compound, space group, case, functional, remark, result
low-density non-crystalline InGaZnO4 (mass density 4.75 g/cm³), -, "O atom (of a hydroxyl; neighbours Zn at 2.08 Å (which has 4 O), Zn at 2.13 Å (4 O), In at 2.17 Å (5 O); H at 0.971 Å; 0.97 Å from the defect) at interstitial H (charge -1; as a hydroxyl; nearest metals Zn at 2.5 Å, In at 2.6 Å, Zn at 2.6 Å, In at 3.0 Å and Zn at 3.0 Å)", r2SCAN ΔSCF, "a learned potential made the glass; it may ionize in a larger cell; metals trap two of the electrons, and in HSE06 such forms are almost never as stable as charge +1; without the cell's charged background, about 0.2 eV higher per unit of positive charge", core-level O 1s binding-energy shift (relative to its element's mean in the defect-free film) 1.67 eV
(101)-oriented α-cristobalite SiO2 with a single-silanol surface concentration of 4.9 × 10¹⁴ cm⁻², -, "Cl atom (in Cl3HTa; bonded to Ta; Cl-Ta 2.35 Å; one of 2 alike) of the adsorbed product of the step O-TaCl4* + SiH4 → O-TaHCl3* + SiH3Cl (earlier: TaCl5 binds at O-H and loses Cl as HCl), adsorbed at an areal density of 0.61/nm²", r2SCAN on r2SCAN+rVV10 geometries, the product may have lower forms, "Bader charge of Cl (ground state) -0.57 e; Bader charge of Cl (with the core hole, counting its charge) 0.09 e; adsorbate's gain of Bader electrons with the core hole (which overstates the charge transfer) 0.19; range of the initial-state Cl 2p3/2 shifts over the like atoms (highest less lowest) 0.28 eV"
OH-terminated amorphous HfO2 (6.7 OH nm⁻²), -, "reaction O-H* + Ru(tmm)(CO)3 → O-Ru(CO)3(tmm·H)* (Ru(tmm)(CO)3 = tricarbonyl(trimethylenemethane)ruthenium) at a full inhibitor layer of (dimethylamino)trimethylsilane (bound by SiMe3(NMe2) + H* → SiC3H9* + C2H7N; 2.5 per nm²), 10 Pa gas pressure, 1.19 nm² cell", transition-state theory on optB88-vdW//r2SCAN+rVV10, "not checked against measurements; from a constrained structure, not a true saddle; one patch of a glass that a learned potential made; with estimated vibrations", "Arrhenius activation energy of the reaction from the adsorbed state (250 °C) 2.17 eV; log10 of the rate constant of the reaction from the adsorbed state in s⁻¹ (250 °C) -9.0; log10 of the reverse rate constant in s⁻¹ (250 °C) 3.8; log10 of the forward rate per site in s⁻¹, ignoring the reverse reaction (250 °C) -14.8"
a single Ru adatom on Mo(110) with Co in a quarter of its top layer, -, -, RPBE, the same calculation in r2SCAN+rVV10 missed its lab check on metal adatoms; the added element's arrangement is assumed, adsorption energy from the free atom (negative if bound) -5.650 eV
H⁺ fragment ion production via e⁻ + GaH(OH)2 → Ga(OH)2 + H⁺ + 2e⁻ in the gas phase, -, -, r2SCAN-D4//ωB97X-D3(BJ), not checked against measurements, thermochemical threshold energy at 0 K 16.84 eV
"Si0.5Ge0.5(100)-(2×1), with one H on each dimer atom", -, "etch step H2O2(g) → H2O (near the surface, with no covalent bond to it) + O (on its neighbour Si and a further Si), with the surface's Si-Si parted (the first reaction of H2O2 near the Ge-Si back bond of (*Si)2(*SiH)GeH), at a site where one Si atom starts bonded to Si at 2.35, Ge at 2.38, Ge at 2.40, Ge at 2.41 Å, 1.22 nm² cell", RPBE//r2SCAN+rVV10, not checked against measurements; one random arrangement of the alloy, adsorption energy before reaction (negative if bound) 0.12 eV; reaction energy (from the separated reactants to the product) -4.06 eV
the Σ25 (534)[11-2] symmetric tilt grain boundary in rock-salt TiN, -, -, PBEsol, not checked against measurements, work of separation 3.63 J/m²
amorphous indium gallium zinc oxide with an atomic ratio of In:Ga:Zn = 5:1:3, -, "O atom (bonded to 4 In; 2.92 Å from the defect) at an O vacancy holding one H (charge -1; as H on metal; the missing O was bonded to 2 In, 1 Ga and 1 Zn; nearest metals Ga at 2.0 Å, In at 2.2 Å, In at 2.2 Å, Zn at 2.3 Å and In at 3.4 Å)", r2SCAN, "such values missed their lab check; a learned potential made the glass; it may ionize in a larger cell; metals trap two of the electrons, and in HSE06 such forms are almost never as stable as charge +1", quadrupole coupling C_Q of ¹⁷O -2.36 MHz; field-gradient asymmetry η 0.77
ZrO2 (Pca2₁), -, "polar-phase (001) in-plane lattice, ε∥ = +2%, this phase in its lowest-energy epitaxial orientation", r2SCAN+rVV10, -, effective coordination number of Zr 6.6; mean bond length of Zr 2.155 Å; effective coordination number of O 3.4; mean bond length of O 2.154 Å
formation of Al(N(CH3)2)2Cl* and Ti(CH3)Cl2* from Al(N(CH3)2)2* and Ti(CH3)Cl3* on the Al termination of γ-TiAl(110), -, -, harmonic transition-state theory on r2SCAN+rVV10//rev-vdW-DF2, "the same calculation in rev-vdW-DF2 missed its lab check on barriers; the energy of spin polarization is rev-vdW-DF2's; close to its periodic image, so may depend on the cell's size; the slab's lower magnetic state isn't used", "log10 of the backward rate constant in s⁻¹ (300 °C, per site at unit coverages) 9.4"
product complex for the gas-phase ligand-exchange reaction SiF4 + AlH3 → SiHF3 + AlH2F, -, singlet spin state, ωB97X-D3(BJ), -, Si-F distance (bond that the reaction breaks) 2.57 Å; Si-F Mayer bond order (bond that the reaction breaks) 0.11; Al-H distance (bond that the reaction breaks) 3.52 Å; Al-H Mayer bond order (bond that the reaction breaks) 0.00; Si-H distance (bond that the reaction forms) 1.45 Å; Si-H Mayer bond order (bond that the reaction forms) 0.98
Cu on Mo's site in free-standing monolayer 2H-MoSe2, -, -, dielectric-dependent range-separated hybrid r2SCAN, such values missed their lab check, transition level above valence band (+1/0) 0.45 eV; transition level below conduction band (+1/0) 1.98 eV; transition level relative to the vacuum level (+1/0) -5.53 eV; transition level above valence band (0/-1) 1.49 eV; transition level below conduction band (0/-1) 0.94 eV; transition level relative to the vacuum level (0/-1) -4.49 eV
Li2PtH2, "Immm, #71", "r2SCAN-relaxed structure, a < b < c", HSE06, -, "product ρλ of resistivity and mean free path (constant mean free path, along a) 16.2 ×10⁻¹⁶ Ω m²; product ρλ of resistivity and mean free path (constant mean free path, along b) 23.3 ×10⁻¹⁶ Ω m²; product ρλ of resistivity and mean free path (constant mean free path, along c) 498 ×10⁻¹⁶ Ω m²; product ρλ of resistivity and mean free path (constant mean free path, from the conductivity's mean over directions) 28.2 ×10⁻¹⁶ Ω m²"
amorphous indium gallium zinc oxide with an atomic ratio of In:Ga:Zn = 1:4:1, -, "O atom (neighbours Ga at 1.83 Å (which has 4 O), Ga at 1.89 Å (4 O), Ga at 1.92 Å (4 O); 2.22 Å from the defect) at an O vacancy (charge +2; the missing O was bonded to 3 Ga; nearest metals Ga at 2.0 Å, Ga at 2.1 Å, Ga at 2.2 Å, Ga at 2.9 Å and Ga at 3.5 Å)", LAK ΔSCF on r2SCAN geometries, "not checked against measurements; a learned potential made the glass; includes a lasting rearrangement of the glass; without the cell's charged background, about 0.2 eV higher per unit of positive charge", core-level O 1s binding-energy shift (relative to its element's mean in the defect-free film) 0.87 eV
otherwise hydrogen-covered silicon (001)-(2×1) surface, -, "reaction BCl3(g) → BCl2* + Cl* (dissociative adsorption) at the two atoms of one dimer (bare Si and bare Si), slab model with a 2.36 nm² lateral cell", r2SCAN+rVV10, this method missed its lab check on barriers; no saddle was found, activation barrier (from the start of the path) 0.00 eV
amorphous oxide of Ga and Zn in the atomic ratio 5:1, -, "Ga atom (bonded to 5 O; 2.52 Å from the defect) at interstitial H (charge +1; as a hydroxyl; nearest metals Ga at 2.5 Å, Ga at 2.5 Å, Zn at 2.5 Å, Zn at 2.5 Å and Ga at 2.6 Å)", HSE06 on r2SCAN geometries, such values missed their lab check; a learned potential made the glass; includes a lasting rearrangement of the glass, quadrupole coupling C_Q of ⁷¹Ga -24.9 MHz
gaseous InMe(OSiMe3)⁻, -, "singlet, anion of: methyl(trimethylsiloxo)indium", ωB97X-D3(BJ), -, Hirshfeld charge on the In atom -0.01 e; Hirshfeld charge on the methyl ligand -0.39 e; Hirshfeld charge on the trimethylsiloxo ligand -0.60 e
niobium metal, "Im-3m, #229", Ti_Nb, PBEsol + defect scattering theory, -, residual resistivity in the dilute limit 0.956 μΩ cm per at.%
Ru_3 cluster on a 1T-PtSe2 monolayer, -, "minimum-energy configuration found, non-reacted with the surface", r2SCAN+rVV10, this method missed its lab check; rests on an intact structure that is metastable against reacting with the surface; the flat form isn't level, binding energy per atom against isolated adatoms (positive if bound) 0.53 eV; energy to detach one atom as an isolated adatom 1.46 eV; energy per atom relative to the bulk metal 3.12 eV; binding energy per atom against free atoms (positive if bound) 3.55 eV
the gas-phase dissociative electron attachment e⁻ + Rh(allyl) → Rh + allyl⁻, -, -, r2SCAN-D4//ωB97X-D3(BJ), not checked against measurements; a ground state's spin is unsure; an atom's spin-orbit lowering may be too small, thermochemical threshold energy at 0 K 2.65 eV
Ga on Sn's site in free-standing monolayer 1T-SnSe2, -, -, HSE06, one charge is never the lowest in HSE06 (negative U); such values missed their lab check, transition level above valence band (+1/0) 1.07 eV; transition level below conduction band (+1/0) 0.45 eV; transition level relative to the vacuum level (+1/0) -5.51 eV; transition level above valence band (0/-1) 0.55 eV; transition level below conduction band (0/-1) 0.98 eV; transition level relative to the vacuum level (0/-1) -6.03 eV
bare RuAl(110) surface, -, "surface Ru atom (bonded to 6 Al and 4 Ru, and to Br of the adsorbate; level with the adsorbate-free surface's top heavy atom; one of 3 alike) beside reacted SiBr4 (split into BrSi (on Ru), 2 × Br (on Al and Ru) and Br (on Ru)), adsorbed at an areal density of 1.00/nm²", r2SCAN+rVV10, other products may be lower, shortest bond length Ru-Al 2.55 Å; longest bond length Ru-Al 2.62 Å; shortest bond length Ru-Ru 2.96 Å; longest bond length Ru-Ru 3.02 Å; bond length Ru-Br (to the adsorbate) 2.54 Å
gaseous HfBr(NMe2)2, -, name: bromobis(dimethylamido)hafnium, ωB97X-D3(BJ), -, Hirshfeld charge on the Hf atom 0.50 e; Hirshfeld charge on the Br atom -0.26 e; Hirshfeld charge on each dimethylamido ligand -0.12 e; Hirshfeld spin population on the Hf atom 0.93; Hirshfeld spin population on the Br atom 0.03; Hirshfeld spin population on each dimethylamido ligand 0.02
SiH adsorbed on Ru(10-15), -, -, r2SCAN+rVV10//rev-vdW-DF2, the same calculation in rev-vdW-DF2 missed its lab check, formation energy (against SiH4(g) and H2(g)) -2.76 eV
Co_i in amorphous HfSiO4, -, "charge state +2, averaged over cells", r2SCAN, a learned potential made the glass, Bader charge of Co (at the start of migration) 1.40 e; net spin moment (at the start of migration) 3 μB; distance from Co to its nearest atom (at the start of migration) 1.98 Å; strain energy of the glass (at the start of migration) 2.31 eV
aqueous cleavage of the Si-Si bond of SiH2(OH)-SiH2BH3⁻ (a cluster model of boron-doped silicon) by water, -, "pure water, 3 explicit water molecules added, direct reaction, no adduct formed", ωB97M-V/C-PCM//B3LYP-D4, this method missed its lab check; the change with temperature is unreliable, "log10 of the Eyring rate per bond in s⁻¹ (80 °C, in pure water) -15.9; log10 of the Eyring rate per bond in s⁻¹ (160 °C, in pure water) -12.4"
"Se/2H-WSe2 (adatom on a free-standing monolayer, εxx = εyy = +2%)", -, -, HSE06, -, most stable charge with Fermi level in mid gap 0.00 e; only stable charge 0.00 e
alpha-Ti, P63/mmc, -, r2SCAN, not checked against measurements; the lattice has imaginary phonons at 295 K in one or more functionals, "product ρλ of resistivity and mean free path (constant mean free path, along a) 12.9 ×10⁻¹⁶ Ω m²; product ρλ of resistivity and mean free path (constant mean free path, along c) 10.3 ×10⁻¹⁶ Ω m²; product ρλ of resistivity and mean free path (constant mean free path, averaged over directions) 11.9 ×10⁻¹⁶ Ω m²"
amorphous Si3N4 with 4.3 NH2 and 4.3 NH per nm², -, "reaction N-H* + Hf(NMe2)4 → N-Hf(NMe2)3* + HNMe2 (Hf(NMe2)4 = tetrakis(dimethylamido)hafnium) at a full inhibitor layer of dichlorodimethylsilane (bound by SiMe2Cl2 + H* → SiC2H6Cl* + HCl; 2.6 per nm²), less one molecule per cell,, 1.16 nm² cell", HSE06-D3(BJ)//r2SCAN+rVV10, not checked against measurements; its edge-sharing tetrahedra may be unusually reactive; one patch of a glass that a learned potential made; the slab has a lower form, "transition-state energy (relative to the separated reactants) 0.10 eV; activation barrier (from the adsorbed state) 1.07 eV; shift of the transition-state energy by the inhibitor (inhibited less uninhibited surface, each at its best site) 1.03 eV; reaction energy (from the separated reactants to the adsorbed products) -1.08 eV; reaction energy (from the separated reactants to the separated products) -0.76 eV"
the reaction SiCl2SiCl3* → SiCl3* + SiCl2* on Si-terminated C54-TiSi2(111), -, -, harmonic transition-state theory on optB88-vdW//rev-vdW-DF2, the same calculation in rev-vdW-DF2 missed its lab check on barriers, "log10 of the forward rate constant in s⁻¹ (200 °C) 6.6; log10 of the forward rate constant in s⁻¹ (300 °C) 7.7; log10 of the forward rate constant in s⁻¹ (400 °C) 8.4; log10 of the backward rate constant in s⁻¹ (300 °C, per site at unit coverages) 5.8"
an isolated pair of neutral Ba and La atoms, -, "lowest electronic state found, relative to the separate atoms", scalar-relativistic Hartree-Fock, not checked against measurements, interaction energy (0.35 Å apart) 11049.0 eV; interaction energy (0.4 Å apart) 7616.1 eV; interaction energy (0.45 Å apart) 5436.4 eV; interaction energy (0.5 Å apart) 3858.9 eV; interaction energy (0.6 Å apart) 2121.8 eV; interaction energy (0.7 Å apart) 1298.0 eV
"hydroxylated β-Ga2O3(010), with 5.8 terminal OH and 5.8 bridging OH per nm², after replacing 2.9 OH per nm² by Cl", -, 1.37 nm² cell, r2SCAN+rVV10, -, number of broken back bonds in the cell 0.0